Computed values

NaAsSe2 (R-3m); LDA; electron band mass: 0.14 mₑ